Simulation summary

crystal  system  method  remark  result
polar dissociation of an isolated Mg(NH2)2 molecule to Mg(NH2)⁺ and NH2⁻ by electron impact  -  ωB97M-V//ωB97X-D3(BJ)  not checked against measurements  thermodynamic threshold energy at 0 K 9.99 eV
amorphous oxide with a metal composition of In:Ga:Zn = 3:1:1  In atom (bonded to 5 O; 3.46 Å from the defect) at an O vacancy holding two H (charge 0; as two H on metals; the missing O was bonded to 3 In; nearest metals In at 2.0 Å, In at 2.2 Å, In at 2.5 Å, Zn at 2.6 Å and In at 3.6 Å)  LAK on r2SCAN geometries  such values missed their lab check, which had only other elements; a learned potential made the glass  C_Q(¹¹⁵In) -306 MHz